DFT results

Crystal	System	Method	Remark	E(+2/0) − E_V in terms of the 4H-SiC valence band edge [eV]
oxygen vacancy near the interface between nitrided SiO₂ and the polar faces of 4H-SiC	depth 3.9 Å in a-SiO₂ from interface 1, Si-face 4H-SiC(0001)/nitrided SiO₂, site bound to 2 Si	r2SCAN	one site in one model; one charge is only metastable; not converged with the cell's size; the same calculation in HSE06 missed its lab check	-0.03